Calculated properties

Formula & Space group & Functional & Calculated band gap E$_g$ [eV] \\
\hline
Na2CdTeS & Ima2 & DFT-HSE06 & 2.41 \\